DFT results

Within transition-state theory on HSE06-D3(BJ)//r2SCAN+rVV10, H2 adsorbed on a full inhibitor layer of hexamethyldisilazane (bound by SiMe3(NHSiMe3) + H* → SiC3H9* + SiC3H11N; 0.7 per nm²) on methylated amorphous SiO₂ with 2.8 Si-CH₃/nm² and 1.4 OH/nm² (model of SiOCH) (1.45 nm² supercell, gas pressure 10 Pa) (remark: r2SCAN+rVV10 missed its lab check on layers' densities and losses; one patch of a glass that a learned potential made; the slab may have a lower form) is found to have a log10 θ_mol,eq (fractional, non-reactive) at 250 °C of -7.7.